First-principles data

Crystal, System, Functional, Remark, Result
interstitial H near the interface of amorphous Al2O3 on amorphous InGaZnO4, "0.1 Å into the amorphous Al2O3 from interface 2, bonded to 1 O at charge +1, bonded to 1 Ga at charge -1", TASK, "one site in one model; a metastable level in HSE06; the H stays a proton, with its electrons on the stack's own atoms; the same calculation in HSE06 missed its lab check", Fermi level above the amorphous InGaZnO4 VBM at which charge states 0 and -1 have equal formation energy 1.85 eV
O vacancy with added N near the amorphous SiO2/amorphous InGaZnO4 interface, 1.2 Å into the amorphous InGaZnO4 from interface 2, HSE06 hybrid DFT, one site in one model; includes a wider rearrangement of the stack; this method missed its lab check, Fermi level above the amorphous InGaZnO4 VBM at which charge states +2 and 0 have equal formation energy 1.28 eV
O vacancy near the amorphous HfO2/amorphous InGaZnO4 interface, 2.4 Å into the amorphous InGaZnO4 from interface 1, r2SCAN meta-GGA, one site in one model; one charge is only metastable; includes a wider rearrangement of the stack; a lower structure may be missing; the same calculation in HSE06 missed its lab check, Fermi level above the amorphous InGaZnO4 VBM at which charge states +2 and +1 have equal formation energy 2.54 eV